formula, space group, functional, remark, energy of mixing from BaTiO3 and BaNbO3 in the Pm-3m structure [meV/atom]
trigonal Nb2TiBa3O9, P-3m1, RPBE, doubtful: it includes the strain energy of another functional's geometry, -17.18